Simulation summary

the (10-11) Co1 F6 Zn1 surface [R-3, No. 148] (terminated by a half-occupied layer of Zn over F) was studied in r²SCAN+U, where its surface relaxation Δz of the outer Zn atoms (relative to the slab center, outward positive) equals -1.55 Å.
Within HSE06, the (100) B4 O7 Sr1 surface [Pmn21, No. 31] (terminated by SrO over B, from the bulk band edges) is found to have an E_vac − E_CBM of -3.39 eV.